First-principles data

formula	space group	case	theory	DOS near E<sub>F</sub> (about ±0.2 eV) [states/eV per atom]	largest atomic spin magnetic moment [Bohr magnetons]
Mn<sub>2</sub>CoSn	F-43m	(110) surface plane, 6.3-Å-thick slab	HSE	0.193	4.179